Calculated properties

ordered Ga0.2Al0.8As in I-4, no. 82 / GFN1-xTB (tight binding) / wavenumber of the lowest-lying optical phonon at the Brillouin zone centre (negative if imaginary): 79.92 cm⁻¹